formula, space group, case, theory, p-type carrier mobility at 300 K computed with AMSET [cm2/V·s], Seebeck coefficient calculated with AMSET at 300 K and a hole concentration of 10¹⁹ cm⁻³ [uV/K], AMSET-calculated p-type power factor maximized over carrier concentration at 300 K [μW/(cm K²)]
ordered Ge0.75Si0.25, P-4m2, "temperature: 300, carriers: holes, doping: 19", AMSET in r2SCAN with spin-orbit coupling, 4867, 250, 47.9